1. bare ruthenium(0001), reaction C3H7O* + H2 → iPrOH + H* at a full inhibitor layer of isopropanol (bound by iPrOH → C3H7O* + ½ H2; 3.8 per nm²), 1.57 nm² cell: rev-vdW-DF2//r2SCAN+rVV10 (remark: r2SCAN+rVV10 missed its lab check on layers' densities and losses; a lower path may exist; the adsorbed molecule has a nearly broken bond) reaction barrier from the adsorbed state 0.56 eV
2. a-HfO₂ with 6.7 F/nm², reaction F* + MoO2Cl2 → MoO2FCl2* (bound by one of its O in the place of that F), 1.19 nm² cell: optB88-vdW//r2SCAN+rVV10 (remark: r2SCAN+rVV10 missed its lab check on barriers; a lower path may exist; one patch of a glass that a learned potential made; the slab has a lower form) apparent barrier (transition state vs. separated reactants) -0.19 eV
3. amorphous SiO2 with 4.1 OH per nm², reaction O-H* + HfCl4 → O-HfCl3* + HCl at a full inhibitor layer of (dimethylamino)dimethyl(octyl)silane (bound by SiMe2(nOct)(NMe2) + H* → SiC10H23* + C2H7N; 2.8 per nm²), 1.45 nm² cell: r2SCAN+rVV10 (remark: not checked against measurements; one patch of a glass that a learned potential made; the slab has a lower form) apparent barrier (transition state vs. separated reactants) 1.50 eV, reaction barrier from the adsorbed state 2.15 eV, TS energy on the inhibited surface relative to that on the uninhibited surface, each at its best site 2.23 eV, ΔE_rxn (separated reactants → adsorbed products) 1.39 eV, reaction energy between isolated reactants and isolated products 0.98 eV
4. H-terminated Ge(100)-(2×1), one H per surface dimer atom, reaction Ge-H* + MoOCl4 → Ge-Cl* + MoHOCl3, 1.28 nm² cell: r2SCAN+rVV10 dTS(Ge–Cl) of the bond formed in the reaction 2.36 angstrom, dTS(Mo–H) of the bond formed in the reaction 1.78 angstrom, dTS(Ge–H) of the bond cleaved in the reaction 1.89 angstrom, dTS(Mo–Cl) of the bond cleaved in the reaction 2.84 angstrom, lower bound on the saddle-point imaginary frequency 52 cm-1, ZPE contribution to the energy of the transition state measured from the separated reactants -0.02 eV